DFT results

At the binary-encounter-Bethe (BEB) theory on Hartree-Fock orbitals with an ωB97M-V threshold level, gaseous LuBr (name: lutetium monobromide) (remark: not checked against measurements; Hartree-Fock's electronic state may differ from DFT's) shows a maximum total ionisation cross section by electron impact of 9.18 Å² and an electron energy at the ionization cross section maximum of 56 eV.
At the binary-encounter-Bethe (BEB) theory on Hartree-Fock orbitals with an ωB97M-V threshold level, gaseous GaH2(OEt) (name: ethoxodihydridogallium) (remark: not checked against measurements) shows a maximum total ionisation cross section by electron impact of 10.8 Å² and an electron energy at the ionization cross section maximum of 80 eV.
At the binary-encounter-Bethe (BEB) theory on Hartree-Fock orbitals with an ωB97M-V threshold level, gaseous SnH3Ph (name: trihydrido(phenyl)tin) (remark: not checked against measurements) shows a maximum total ionisation cross section by electron impact of 17.4 Å² and an electron energy at the ionization cross section maximum of 68 eV.
According to binary-encounter-Bethe (BEB) theory on Hartree-Fock orbitals with an ωB97M-V threshold, gaseous ZnMe(OMe) (name: methoxo(methyl)zinc) (remark: not checked against measurements) has a maximum total ionisation cross section by electron impact of 10.2 Å² and an electron energy at the ionization cross section maximum of 84 eV.
At the binary-encounter-Bethe (BEB) theory on Hartree-Fock orbitals with an ωB97M-V threshold level, gaseous Ga(NCO) (name: (isocyanato)gallium) (remark: not checked against measurements) shows a maximum total ionisation cross section by electron impact of 7.07 Å² and an electron energy at the ionization cross section maximum of 85 eV.
At the binary-encounter-Bethe (BEB) theory on Hartree-Fock orbitals with an ωB97M-V threshold level, gaseous SnHCl (name: chlorohydridotin) shows a maximum total ionisation cross section by electron impact of 8.10 Å².
At the binary-encounter-Bethe (BEB) theory on Hartree-Fock orbitals with an ωB97M-V threshold level, gaseous SnCl3(StBu) (name: (tert-butanethiolato)trichlorotin) (remark: not checked against measurements) shows a maximum total ionisation cross section by electron impact of 25.3 Å² and an electron energy at the ionization cross section maximum of 71 eV.
At the binary-encounter-Bethe (BEB) theory on Hartree-Fock orbitals with an ωB97M-V threshold level, gaseous P(NH2)3 (name: triaminophosphine) (remark: not checked against measurements) shows a maximum total ionisation cross section by electron impact of 11.0 Å² and an electron energy at the ionization cross section maximum of 75 eV.
According to binary-encounter-Bethe (BEB) theory on Hartree-Fock orbitals with an ωB97M-V threshold, gaseous SiCl2(NHtBu) (name: (tert-butylamido)dichlorosilicon) (remark: not checked against measurements) has a maximum total ionisation cross section by electron impact of 21.1 Å² and an electron energy at the ionization cross section maximum of 74 eV.
According to binary-encounter-Bethe (BEB) theory on Hartree-Fock orbitals with an ωB97M-V threshold, gaseous PbS (name: lead monosulfide) (remark: not checked against measurements; too low, as an outer core shell is left out) has a maximum total ionisation cross section by electron impact of 9.34 Å² and an electron energy at the ionization cross section maximum of 48 eV.
At the binary-encounter-Bethe (BEB) theory on Hartree-Fock orbitals with an ωB97M-V threshold level, gaseous NiCp(allyl) (name: (allyl)(cyclopentadienyl)nickel) (remark: not checked against measurements; its ionization threshold is unsure; Hartree-Fock's electronic state may differ from DFT's) shows a maximum total ionisation cross section by electron impact of 20.0 Å² and an electron energy at the ionization cross section maximum of 82 eV.
At the binary-encounter-Bethe (BEB) theory on Hartree-Fock orbitals with an ωB97M-V threshold level, gaseous Ir(acac)(CO) (name: (acetylacetonato)(carbonyl)iridium) (remark: not checked against measurements; Hartree-Fock's electronic state may differ from DFT's) shows a maximum total ionisation cross section by electron impact of 22.5 Å² and an electron energy at the ionization cross section maximum of 82 eV.
According to binary-encounter-Bethe (BEB) theory on Hartree-Fock orbitals with an ωB97M-V threshold, gaseous WF4Cl2 (name: dichlorotetrafluorotungsten) (remark: not checked against measurements; Hartree-Fock's electronic state may differ from DFT's) has a maximum total ionisation cross section by electron impact of 12.3 Å² and an electron energy at the ionization cross section maximum of 98 eV.
At the binary-encounter-Bethe (BEB) theory on Hartree-Fock orbitals with an ωB97M-V threshold level, gaseous PH2(OMe) (name: methoxyphosphine) (remark: not checked against measurements) shows a maximum total ionisation cross section by electron impact of 8.14 Å² and an electron energy at the ionization cross section maximum of 75 eV.
According to binary-encounter-Bethe (BEB) theory on Hartree-Fock orbitals with an ωB97M-V threshold, gaseous P(SiH3) (name: (silyl)phosphorus) (remark: not checked against measurements) has a maximum total ionisation cross section by electron impact of 8.57 Å² and an electron energy at the ionization cross section maximum of 56 eV.
According to binary-encounter-Bethe (BEB) theory on Hartree-Fock orbitals with an ωB97M-V threshold, gaseous AsMe (name: methylarsenic) (remark: not checked against measurements) has a maximum total ionisation cross section by electron impact of 7.42 Å² and an electron energy at the ionization cross section maximum of 59 eV.